Simulation summary

- Cs2Li3Br5 (C2/m): r2SCAN+rVV10 conduction-band effective mass along b 0.36 m_0, electron effective mass in a direction tilted 5 degrees from the a axis 0.38 m_0, electron effective mass at 5° from c* 0.41 m_0
- C22H30MnN12O8 (P-1): r2SCAN+rVV10 electron mass in a direction 19° away from the perpendicular to the b–c plane 14 m_0, electron effective mass m_e* (12° off the b-axis) 29 m_0
- Mg3FeO4 (P21/m): r2SCAN+U conduction-band effective mass along b 3.8 m_0
- NaSr2YF8 (I-4m2): r²SCAN ab-plane effective electron mass 0.56 m_0, m_e* along c 0.55 m_0
- Ca3SnSe4 (P4/mmm): r2SCAN+rVV10 ab-plane effective electron mass 0.093 m_0, m_e* along c 5.0 m_0
- Na2Pb3PaSe6 (C2/m): r2SCAN+rVV10 effective electron mass at 6° to the [10−1] direction 1.2 m_0, effective electron mass at 6° to the [101] direction 3.8 m_0, conduction-band effective mass along b 12 m_0
- zircon-type ScVO4 (I41/amd): r²SCAN ab-plane effective electron mass 1.3 m_0, m_e* along c 0.92 m_0
- NbBr4 (C2/m): r2SCAN+rVV10 electron effective mass at 22° from c* 1.5 m_0, conduction-band effective mass along b 1.9 m_0, effective electron mass at 2° to the [10−1] direction 4.0 m_0
- TlHgAsS3 (Cmce): r2SCAN+rVV10 m_e* along c 0.24 m_0, electron effective mass along a 0.90 m_0, conduction-band effective mass along b 1.1 m_0
- TlSr2YCu2O7 (Pmm2): r²SCAN electron effective mass along a 0.70 m_0, m_e* along c 0.74 m_0, conduction-band effective mass along b 47 m_0
- K3GaO3 (C2/m): r²SCAN effective electron mass at 13° to the [101] direction 0.42 m_0, conduction-band effective mass along b 0.44 m_0, effective electron mass at 7° to the [10−1] direction 0.49 m_0
- Cs2ZnTe2 (Ibam): r2SCAN+rVV10 m_e* along c 0.36 m_0, electron effective mass along a 3.9 m_0, conduction-band effective mass along b 4.3 m_0
- Rb2CdThS4 (P2/m): r2SCAN+rVV10 conduction-band effective mass along b 0.56 m_0, [101]-direction electron mass 0.61 m_0, effective electron mass at 8° to the [10−1] direction 4.1 m_0
- SrCo(PO4)2 (P-1): r2SCAN+U effective electron mass at 7° to the [111] direction 2.4 m_0, effective electron mass at 19° to the [1−1−1] direction 6.6 m_0
- Ni2(SeO3)(SeO4) (Cm): r2SCAN+U+rVV10 electron effective mass at 20° from c* 2.7 m_0, conduction-band effective mass along b 4.6 m_0, electron effective mass in a direction tilted 20 degrees from the a axis 13 m_0
- La2BiAs3 (Imm2): r2SCAN+rVV10 electron effective mass along a 0.16 m_0, m_e* along c 0.17 m_0, conduction-band effective mass along b 8.6 m_0
- Ga2VBr2Cl6 (P-3): r2SCAN+U+rVV10 ab-plane effective electron mass 10 m_0, m_e* along c 21 m_0
- AgBi2F8 (C2/m): r²SCAN electron mass in a direction 3° away from the perpendicular to the b–c plane 22 m_0
- CdI2-type MgCl2: r2SCAN+rVV10 ab-plane effective electron mass 0.36 m_0, m_e* along c 0.45 m_0
- YInWO6 (P42nm): r²SCAN ab-plane effective electron mass 2.8 m_0, m_e* along c 1.4 m_0
- MgIn2Br3Cl (Immm): r2SCAN+rVV10 electron effective mass along a 0.28 m_0, conduction-band effective mass along b 0.39 m_0, m_e* along c 38 m_0
- Rb2AgAlH6 (I4/mmm): r²SCAN ab-plane effective electron mass 1.6 m_0, m_e* along c 1.8 m_0
- SrTeF6 (C2/m): r²SCAN electron effective mass at 20° from c* 1.8 m_0, conduction-band effective mass along b 2.7 m_0, electron effective mass in a direction tilted 20 degrees from the a axis 7.7 m_0
- Cs4CaBr6 (R-3c): r2SCAN+rVV10 ab-plane effective electron mass 0.42 m_0, m_e* along c 0.39 m_0